Computed values

Calculations on Zr2VC3 (P-3m1) with PBEsol yield a formation energy from the elements of -0.71 eV per atom. With r2SCAN, we obtain for Sc5FeSe6 (#162) (remark: not the ground state) a S-wave velocity of the polycrystalline material of 2.808 km s⁻¹ and a Debye temperature derived from elastic moduli of 341.0 K. Calculations on TaPtCoAl (#99) with LDA yield an average DOS within approximately ±0.2 eV of the Fermi level of 0.548 states/eV per atom and a mean magnitude of the group velocity on the Fermi surface of 3.615 10⁵ m/s. With HSE06, we obtain for w-boron nitride (#186) a theoretical band gap E_g of 6.52 eV. In experiments on BN (phase not stated), the band gap is 6.4 eV (300 K, indirect). With PBEsol, we obtain for Cu3TaS3Se (#160) an elastic constant C13 of 31.30 GPa, an elastic constant C33 of 73.49 GPa, an elastic constant C44 of 35.52 GPa, a VRH Poisson's ratio of 0.242, a polycrystalline longitudinal sound velocity of 3.819 km s⁻¹ and a S-wave velocity of the polycrystalline material of 2.227 km s⁻¹. Calculations on Cs2KMoBr6 (#225) (cell parameters taken from Cs2KMoCl6) with OFR2 yield a max. atomic spin moment m_s of 2.372 μB. With PBEsol, we obtain for La2RhC (#71) a mass density of 6.434 g/cc, a mean NN distance of 2.245 angstrom, a unit-cell parameter a of 3.764 angstrom, a unit cell dimension b of 3.885 angstrom, a c of 13.86 angstrom and a ⟨d⟩ from the Rh site to its 2 NNs of 1.942 angstrom. With rVV10, we obtain for Ti2SSe2Te (#156) (remark: without LO-TO splitting) an ω_max(Γ) of 321 1/cm. With HISS, we obtain for V2NbFe (Fm-3m) a theoretical band gap E_g of 0.00 eV. Calculations on Mg2PtAg (#123) with HSE06 yield a mean magnitude of the group velocity on the Fermi surface of 10.05 10⁵ m/s. Calculations on Ga3Al2P4As (#160) with PBEsol (remark: without LO-TO splitting) yield an ω_max(Γ) of 451 1/cm. Calculations on Zn5TeSe4 (#71) with PBEsol yield a formation energy from the elements of -0.35 eV per atom. Calculations on Hf3Co4Zn (#166) with r2SCAN yield a mass density of 11.87 g/cc, a mean NN distance of 2.621 angstrom, a unit-cell parameter a of 4.349 angstrom, a c of 21.43 angstrom and a first-shell ⟨d⟩ at the Hf site of 2.804 angstrom. Calculations on Y2CrN (#166) (biaxial ε_∥ = -1.5%, (0001) plane) with HSE06 yield a wavenumber of the lowest-lying optical phonon at the Brillouin zone centre (negative if imaginary) of 66.70 1/cm. With r2SCAN, we obtain for Pd2Ni4ZnCd5 (#139) an average DOS within approximately ±0.4 eV of the Fermi level of 0.406 states/eV per atom, a maximum zone-centre vibrational frequency of the computational cell of 229.5 1/cm and an energy of mixing ΔE_mix (reference states: PdNi2Zn3 and PdNi2Cd3, both in space group P4/mmm) of 10.70 meV atom⁻¹. With PBEsol, we obtain for rock-salt VC (Fm-3m) (+3.38% shear strain between [110] and [001]) an average DOS within approximately ±0.2 eV of the Fermi level of 0.544 states/eV per atom, a mean magnitude of the group velocity on the Fermi surface of 4.789 10⁵ m/s, a ΔE vs. the undeformed cell of 6.024 meV atom⁻¹ and a τ of 6.632 GPa. With vdW-DF3-opt1, we obtain for TiOsTe (#216) a theoretical minimum direct energy gap of 0.477 eV. With r2SCAN, we obtain for Rb2TiCl2I4 (C2/m) a mass density of 3.986 g/cc, a mean NN distance of 2.802 angstrom, a unit-cell parameter a of 12.86 angstrom, a unit cell dimension b of 8.033 angstrom, a c of 6.498 angstrom and a conventional-cell β of 98.15 deg. Calculations on Pt5InAl4 (#123) (cell parameters taken from Rh5InAl4) with TM yield an average DOS within approximately ±0.2 eV of the Fermi level of 0.307 states/eV per atom. Calculations on Si2GeSn (#160) (at 2 gigapascals) with WC yield an average DOS within approximately ±0.2 eV of the Fermi level of 0.093 states/eV per atom. With HSE06, we obtain for Hf4WCr (P4/mmm) a formation energy from the elements of 0.22 eV per atom. With LDA, we obtain for Sn6TeSe3 (Amm2) an average DOS within approximately ±0.2 eV of the Fermi level of 0.383 states/eV per atom. With AM05, we obtain for Hf2W3CN4 (#156) (remark: doubtful: it includes the strain energy of another functional's geometry) a formation energy from the elements of -0.93 eV per atom. Calculations on Mg2AgGaTe4 (#121) (+4.5% [001] uniaxial strain, lateral dimensions fixed) with r2SCAN yield a ΔE vs. the undeformed cell of 10.41 meV atom⁻¹ and a uniaxial normal stress (compression negative) of 2.260 GPa. With PBEsol, we obtain for K2MgCl2I2 (I4/mmm) a harmonic average of the effective mass of holes over crystal directions of 1.026 m_e, a Hill shear modulus of 9.51 GPa, an E_Hill of 24.39 GPa, an elastic constant C11 of 40.59 GPa, an elastic constant C12 of 14.68 GPa and an elastic constant C13 of 8.17 GPa. Calculations on LiCaRuGa3 (#160) ((0001)-plane biaxial strain: +1.5%, cell clamped out of plane) with HSE06 yield a wavenumber of the lowest-lying optical phonon at the Brillouin zone centre (negative if imaginary) of 112.2 1/cm. With optB88-vdW, we obtain for Y2ScZrP4 (#10) an average DOS within approximately ±0.2 eV of the Fermi level of 0.226 states/eV per atom. Calculations on CuAl (#62) with r2SCAN (remark: without LO-TO splitting) yield an ω_max(Γ) of 367 1/cm. Calculations on InBNP (#160) with HSE06 yield an electron effective mass of 0.21 m_e. Calculations on VPd2Zn (P4/mmm) with PBEsol yield a Debye temperature derived from elastic moduli of 409.5 K. With r2SCAN, we obtain for CdZn2S2Se (#44) a wavenumber of the lowest-lying optical phonon at the Brillouin zone centre (negative if imaginary) of 56.50 1/cm, an average ε_∞ of 5.835 and a static refractive index n(0) averaged over directions of 2.416. Calculations on cubic antiperovskite Ca3GeO (#221) with PBEsol (remark: without LO-TO splitting) yield an ω_max(Γ) of 342 1/cm.